Calculated properties

Task: estimate the r2SCAN meta-GGA result for trigonal MoWVSe$_{6}$ (P3m1) (at the lattice parameters of NbWMoSe$_{6}$).
Answer: DOS near E$_{F}$ (about ±0.2 eV) 0.090 states/eV per atom, near-E$_{F}$ spin polarization 5.58 % and maximum site-projected spin moment 1.139 μ_B

Task: estimate the DFT (PBEsol) result for orthorhombic SnRh (Pnma).
Answer: DOS near E$_{F}$ (about ±0.2 eV) 0.451 states/eV per atom

Task: estimate the PBEsol+SOC result for tetragonal CoTa$_{5}$ (P4/mmm).
Answer: DOS near E$_{F}$ (about ±0.2 eV) 1.002 states/eV per atom

Q: What does HSE06 hybrid DFT give for CaCuAsF (P4/nmm) (+1% uniaxial strain along [100], other dimensions held)?
A: The DOS near E$_{F}$ (about ±0.2 eV) is 0.182 states/eV per atom, the E(ε) − E(0) is 0.602 meV atom⁻¹ and the uniaxial stress (+ tensile, − compressive) is 1.029 GPa.

Q: What does SG4 give for hexagonal SnCdCa (P6$_{3}$/mmc)?
A: The DOS near E$_{F}$ (about ±0.2 eV) is 0.278 states/eV per atom.

Task: estimate the DFT (PBEsol) result for Co4PtFe (Pmm2).
Answer: DOS near E$_{F}$ (about ±0.2 eV) 0.967 states/eV per atom, near-E$_{F}$ spin polarization -62.99 % and maximum site-projected spin moment 2.676 μ_B

Q: What does HSE03 give for A15 CoV$_{3}$ (under uniaxial strain of +2% in the [110] direction) (remark: doubtful: the average over energy may be far from the value at the Fermi level itself, and can even change the other way)?
A: The DOS near E$_{F}$ (about ±0.2 eV) is 0.410 states/eV per atom.

Task: estimate the DFT-LDA result for cubic Pd$_{3}$Ir (Pm$\bar{3}$m).
Answer: DOS near E$_{F}$ (about ±0.2 eV) 1.325 states/eV per atom

Q: What does HSE06 hybrid DFT give for tetragonal Ca$_{3}$Sr$_{2}$Ba (P4/mmm) (-2% (100) biaxial strain)?
A: The DOS near E$_{F}$ (about ±0.2 eV) is 1.102 states/eV per atom, the E(ε) − E(0) is -0.268 meV atom⁻¹ and the mean in-plane normal stress in the tension-positive convention is 0.001 GPa.

Task: estimate the DFT-LDA result for orthorhombic NbV$_{2}$B$_{4}$ (Immm).
Answer: DOS near E$_{F}$ (about ±0.2 eV) 0.393 states/eV per atom

Task: estimate the DFT (PBEsol) result for rhombohedral Cu$_{2}$Ir$_{2}$Ru$_{3}$ (R$\bar{3}$m).
Answer: DOS near E$_{F}$ (about ±0.2 eV) 0.850 states/eV per atom, Hill-averaged shear modulus G$_{H}$ 152.0 GPa, VRH-averaged elastic modulus E 387.8 GPa, C$_{11}$ 578.4 GPa, C$_{12}$ 182.7 GPa and C$_{13}$ 147.2 GPa

Task: estimate the SCAN result for tetragonal Pb$_{4}$HgSe$_{4}$Te (I4mm).
Answer: DOS near E$_{F}$ (about ±0.2 eV) 0.081 states/eV per atom

Task: estimate the WC result for LaZrN2 (R-3m) (+2.25% biaxial strain in the (0001) plane, other dimensions held).
Answer: DOS near E$_{F}$ (about ±0.2 eV) 0.282 states/eV per atom and average Fermi velocity 7.121 10⁵ m/s

Q: What does rVV10 give for NbMo2Te6 (C2/m)?
A: The DOS near E$_{F}$ (about ±0.2 eV) is 0.383 states/eV per atom.

Task: estimate the MS0 result for trigonal MoTiNbS$_{6}$ (P3m1).
Answer: DOS near E$_{F}$ (about ±0.2 eV) 0.383 states/eV per atom

Q: What does DFT-LDA give for rhombohedral AlIn$_{4}$N$_{4}$Sb (R3m) (under biaxial strain of +2% in the (0001) plane, other dimensions fixed)?
A: The DOS near E$_{F}$ (about ±0.2 eV) is 0.164 states/eV per atom.

Task: estimate the DFT-LDA result for monoclinic WVGe$_{4}$ (C2/m) (under biaxial strain of -2.4% in the (100) plane, other dimensions fixed).
Answer: DOS near E$_{F}$ (about ±0.2 eV) 0.365 states/eV per atom

Task: estimate the HSE06 hybrid DFT result for Zr$_{2}$GeC MAX phase (+0.75% (0001) biaxial strain).
Answer: DOS near E$_{F}$ (about ±0.2 eV) 0.284 states/eV per atom, E(ε) − E(0) 1.744 meV atom⁻¹ and mean in-plane normal stress in the tension-positive convention 2.139 GPa

Q: What does MS-B86bl give for gray As (R-3m) (remark: doubtful: the k-mesh, or the interpolation on it, may be too coarse)?
A: The DOS near E$_{F}$ (about ±0.2 eV) is 0.101 states/eV per atom.

Q: What does HSE06 hybrid DFT give for tetragonal Sc$_{5}$SiS$_{4}$ (I4/m)?
A: The DOS near E$_{F}$ (about ±0.2 eV) is 0.350 states/eV per atom.

Q: What does HSE06 hybrid DFT give for Tl3GaAlSb5 (Imm2)?
A: The DOS near E$_{F}$ (about ±0.2 eV) is 0.022 states/eV per atom.

Task: estimate the r2SCAN-L result for trigonal TaTlCsCl$_{6}$ (P3m1) (+1.5% (0001) biaxial strain).
Answer: DOS near E$_{F}$ (about ±0.2 eV) 1.172 states/eV per atom, E(ε) − E(0) 0.768 meV atom⁻¹ and mean in-plane normal stress in the tension-positive convention 0.596 GPa

Task: estimate the r2SCAN-L result for V3B4 (Immm).
Answer: DOS near E$_{F}$ (about ±0.2 eV) 0.417 states/eV per atom

Task: estimate the MS1 result for Ni2SnSb (P-6m2) (+2.25% biaxial strain in the (11-20) plane).
Answer: DOS near E$_{F}$ (about ±0.2 eV) 0.491 states/eV per atom, average Fermi velocity 6.548 10⁵ m/s, E(ε) − E(0) 9.533 meV atom⁻¹ and mean in-plane normal stress in the tension-positive convention 3.890 GPa

Q: What does HISS give for Sb2InSn (P4/mmm) (remark: doubtful: the k-mesh, or the interpolation on it, may be too coarse)?
A: The DOS near E$_{F}$ (about ±0.2 eV) is 0.439 states/eV per atom and the average Fermi velocity is 9.292 10⁵ m/s.

Task: estimate the HSE06 hybrid DFT result for tetragonal Al$_{5}$W$_{2}$Ti (P4/mmm).
Answer: DOS near E$_{F}$ (about ±0.2 eV) 0.324 states/eV per atom

Task: estimate the r2SCAN+rVV10 result for 1T-vanadium ditelluride (P$\bar{3}$m1) (+1.5% (0001) biaxial strain).
Answer: DOS near E$_{F}$ (about ±0.2 eV) 0.795 states/eV per atom, average Fermi velocity 2.473 10⁵ m/s, near-E$_{F}$ spin polarization 73.06 %, maximum site-projected spin moment 1.637 μ_B, E(ε) − E(0) 2.899 meV atom⁻¹ and mean in-plane normal stress in the tension-positive convention 1.227 GPa

Q: What does HSE06 hybrid DFT give for TiZnCd2In3 (C2/m)?
A: The DOS near E$_{F}$ (about ±0.2 eV) is 0.284 states/eV per atom.

Task: estimate the DFT (PBEsol) result for MnMo (P4/nmm) (on the lattice of MnCr).
Answer: DOS near E$_{F}$ (about ±0.2 eV) 1.257 states/eV per atom, average Fermi velocity 2.615 10⁵ m/s, near-E$_{F}$ spin polarization 36.26 % and maximum site-projected spin moment 0.763 μ_B

Task: estimate the DFT (PBEsol) result for YPt2Sn2 (I4/mmm).
Answer: DOS near E$_{F}$ (about ±0.2 eV) 0.509 states/eV per atom

Q: What does TPSS give for tetragonal YO$_{2}$ (P4$_{2}$/mnm)?
A: The DOS near E$_{F}$ (about ±0.2 eV) is 1.785 states/eV per atom.

Q: What does vdW-DF-C09 give for cubic CoTa$_{7}$ (Im$\bar{3}$m)?
A: The DOS near E$_{F}$ (about ±0.2 eV) is 1.061 states/eV per atom.